First-principles data

| Crystal | Space group | System | Functional | Electron affinity [eV] |
|---|---|---|---|---|
| SrSiO3 (100) | P-1 | O termination above O and Sr, from the bulk band edges | HSE06 | 1.7 |
| SnZnLa2O6 (10-14) | R-3 | 2 O termination above La2ZnSnO2, from the bulk band edges | r2SCAN | 2.4 |
| Nb8SrO14 (100) | Pbam | 3 O (out of 4 O) termination above O (out of 4 O), 4 Nb, SrO6, 4 Nb, 4 O and 4 O, from the bulk band edges | HSE06 | 5.3 |
| β-TaLi3O4 (110) | - | Li2O2 termination above Li, from the bulk band edges | HSE06 | 0.7 |
| lacunar spinel Mo4AlS8 (111) | F-43m | Al termination above S, from the bulk band edges | r2SCAN | 5.7 |
| SnGeS3 (110) | P2_1/c | Sn termination above S, from the bulk band edges | HSE06 | 3.1 |
| GaBa3Sb3 (100) | Pnma | 3 Ba (out of Ba3Sb3) termination above 3 Sb (out of Ba3Sb3), 2 Ga, Ba3Sb3, Ba3Sb3, 2 Ga, Ba3Sb3, Ba3Sb3 and 2 Ga, from the bulk band edges | r2SCAN+rVV10 | 2.6 |
| HfCu4Te4 (112) | I-42m | Cu termination above 2 Cu, Cu and 3 Te, from the bulk band edges | r2SCAN+rVV10 | 3.6 |
| As2S3O12 (010) | P2_1/c | O (out of AsO3) termination above SO (out of SO4), O (out of SO3), AsO2 (out of AsO3), half a plane of As2O2, O (out of AsO3), SO, SO2 (out of SO3), 3 O (out of SO4), SO4, SO3, SO, AsO2 (out of AsO3) and As2O2, from the bulk band edges | HSE06 | 3.0 |
| Ca2MnTaO6 | P21/m | (010) surface, ending in 2 O over MnTa, from the bulk band edges | r2SCAN+U | 4.3 |
| Ba2Sb3 | P21/c | (10-1) surface, ending in Sb over 4 Sb, from the bulk band edges | r2SCAN+rVV10 | 3.2 |
| HfCa2S4 (010) | Cmmm | HfS2 termination above S, from the bulk band edges | HSE06 | 4.4 |